Calculated properties

We ran r2SCAN molecular dynamics on the recoil ejection of Ga from the surface of rearranged form of bare β-Ga2O3(010) (kick along the outward normal to the Ga atom, which has 4 Ga-O bonds to the surface and lies 0.29 Å below the highest atom, 1.37 nm² cell at 0 K, one trajectory after a recoil of 14.6 eV) and found that its potential energy change at 8.51 fs is 1.55 eV, its potential energy change at 18 fs is 4.22 eV, its potential energy change at 26.99 fs is 5.79 eV, its potential energy change at 38.98 fs is 7.10 eV, its potential energy change at 51.81 fs is 7.91 eV and its potential energy change at 63.22 fs is 8.50 eV.

When (Ga, Gd)-codoped w-AlN with Ga on 4.17% and Gd on 4.17% of cation sites (stress-free, Al44Ga2Gd2N48 SQS supercell, one configuration, monodomain) is calculated with HSE06 (remark: not checked against measurements), the elastic tensor component C11 is 375 GPa, the elastic tensor component C12 is 139 GPa, the elastic tensor component C13 is 113 GPa, the elastic tensor component C33 is 357 GPa and the elastic tensor component C44 is 112 GPa.

When the gas-phase ion-pair formation e⁻ + SiCl(OMe)3 → SiCl(OMe)2⁻ + OCH3⁺ (rearranged) + e⁻ is calculated with CCSD(T)//ωB97X-D3(BJ) (remark: not checked against measurements), the thermochemical threshold Eth(0 K) is 10.43 eV.

When water attack on cluster-modeled SiO2 (Si(OSiH3)(OH)2-OSiH3) with Si-O bond rupture in aqueous solution (neat H₂O, associative path, 2 added explicit H₂O) is calculated with LC-ωPBE-D3(BJ)/SMD//B3LYP-D4 (remark: this method missed its lab check; the change with temperature is unreliable), the log10 of the Eyring rate constant per bond (s⁻¹) in pure water at 80 °C is -2.3 and the log10 of the Eyring rate constant per bond (s⁻¹) in pure water at 160 °C is -1.4.

When an O atom (bonded to 2 Ga and 1 Zn; 3.28 Å from the defect) at an O vacancy holding two H (charge +2; as one H on metal and a hydroxyl; the missing O was bonded to 2 Ga and 1 Zn; nearest metals Ga at 1.8 Å, Ga at 1.9 Å, Zn at 3.2 Å, Ga at 3.4 Å and Ga at 3.5 Å) in amorphous oxide of Ga and Zn in the atomic ratio 2:1 is calculated with r²SCAN (remark: such values missed their lab check; a learned potential made the glass), the oxygen-17 quadrupolar coupling C_Q is 5.46 MHz and the η (EFG) is 0.59.

When a Ba atom occupying a Zr lattice site in m-ZrO2 (charge -1, spin 1/2, about C1 symmetry, nucleus: O with 1 O at 2.05 Å and 4 Zr at 2.14 to 2.74 Å, with the most spin) is calculated with HSE06 (remark: this charge is never the stable one), the ¹⁷O HFC principal value Aii (lowest in magnitude) is 0.39 MHz, the ¹⁷O A-tensor eigenvalue of intermediate magnitude is -1.16 MHz, the ¹⁷O HFC principal value Aii (greatest in magnitude) is -254 MHz and the A_iso^core(¹⁷O) is 73.1 MHz.

We ran r2SCAN+rVV10 on the band of the O-H stretch of hydrogen-bonded OH bonded to Si (3 modes per cell) at the reacting site after the step O-H* + HfCl4 → O-HfCl3* + HCl on (0001) surface of α-quartz SiO2 bearing 9.7 geminal silanols per nm² (cell area 1.4 nm²) (remark: such values missed their lab check in r2SCAN+rVV10; the product may have lower forms; rough for a hydrogen-bonded group) and found that its fundamental frequency in the Morse oscillator model is 3085 cm^-1.

When an O atom (neighbours Ga at 1.88 Å (which has 4 O), Zn at 1.97 Å (4 O), In at 2.05 Å (5 O); 2.72 Å from the defect) at an O vacancy (charge 0; the missing O was bonded to 1 In and 2 Ga; nearest metals Ga at 1.5 Å, In at 1.9 Å, Ga at 2.2 Å, Ga at 3.4 Å and Ga at 3.5 Å) in amorphous In-Ga-Zn oxide (In:Ga:Zn = 3:2:1) (1 eV broadening, energy scale calibrated to ZnO's measured peak) is calculated with r2SCAN with a full core hole (remark: such values missed their lab check; a learned potential made the glass), the O K-edge absorption onset at a cross section of 0.25 Mb is 531.53 eV, the normalized first moment of the O K-edge XAS spectrum over 528–548 eV is 538.65 eV, the O K-edge XAS peak position (1st of 2 peaks) is 534.0 eV and the position of the 2nd of 2 oxygen K-edge absorption peaks is 546.3 eV.

We ran harmonic transition-state theory on rev-vdW-DF2 on the reaction RhCp(CO)2* + O* → RhCp(CO)* + CO2* on Rh(100) (remark: this method missed its lab check on barriers; an adsorbate's ring lies on the surface, and has nearly left its metal; only an estimate, as no saddle converged) and found that its log10 of the forward rate coefficient in s⁻¹ per surface site at 200 °C, for unit coverages of the reactants is -0.7, its log10 of the forward rate coefficient in s⁻¹ per surface site at 300 °C, for unit coverages of the reactants is 1.6 and its log10 of the forward rate coefficient in s⁻¹ per surface site at 400 °C, for unit coverages of the reactants is 3.2.

When an O atom (bonded to 2 In and 1 Zn at 1.98 to 2.24 Å) in amorphous oxide of In and Zn in the atomic ratio 2:1 (no defects, quench #3) is calculated with r²SCAN (remark: such values missed their lab check; a learned potential made the glass), the oxygen-17 quadrupolar coupling C_Q is 2.93 MHz and the η (EFG) is 0.82.

We ran rev-vdW-DF2 on an ordered monolayer of the carboxylic acid C11H5F17O2 (R-COOH → RCOO* + H*, R = 1H,1H,2H,2H-perfluorodecyl, H* on a surface anion) on rutile TiO2, clean (110) surface (surface density 3.49 molecules per nm², 2 in each cell) (remark: sensitive to the slab's thickness; protons moved, so the layer isn't quite the equation's product) and found that its number of gauche dihedrals in the tail chains is 1 per cell, its average number of bonds to the surface is 1.5 per molecule and its average O(molecule)–Ti(surface) bond distance is 2.12 Å.

We ran DD-r2SCAN on a pair made of H at an interstitial site and a N atom occupying an O lattice site in cubic In2O3 (total spin moment of 1 μB in the +3 charge state and 0 μB in the +2 charge state, with a metastable structure in the +3 charge state) (remark: it has rearranged away from the named sites; one charge is never the lowest (negative U); the pair isn't bound at some charges; such values missed their lab check) and found that its relaxation energy in charge state +3, from the equilibrium geometry of charge state +2 is 1.30 eV and its relaxation energy in charge state +2, from the equilibrium geometry of charge state +3 is 1.44 eV.